Computed values

| Formula | Space group | Functional | Remark | Energy of mixing from PbSb2O6 and PbAs2O6 in the P-31m structure [meV/atom] |
|---|---|---|---|---|
| AsO₆PbSb | P312 | DFT-LDA | doubtful: it includes the strain energy of another functional's geometry | 14.07 |